Computed values

With mBEEF, we obtain for Ni3Ta (Pm-3m) (lattice parameters set to TaRh3 values) a net moment of 0.25 μB per atom.